## bare Mo(110) versus amorphous Si3N4 with 4.3 NH2 and 4.3 NH per nm², initial uptake of MoCl5 after the inhibitor benzotriazole (100 Pa; a layer with a one-molecule gap in each cell wherever it stays), precursor at 10 Pa
transition-state theory on rev-vdW-DF2//r2SCAN+rVV10 (no better than guessing on published processes) results
remark: this method missed its lab check on sticking probabilities; first steps on ideal surfaces, not a film's selectivity; one patch of a glass that a learned potential made; the slab has a lower form; this approach missed its lab check on selectivity; uptake on Mo(110) may be too high; uptake on Si3N4 is rough
log10(R_Mo(110)/R_Si3N4) for uptake at 250 °C: 1.5
log10(R_Mo(110)/R_Si3N4) for uptake at 400 °C: 2.2
log10(R_Mo(110)/R_Si3N4) for uptake at 550 °C: 2.8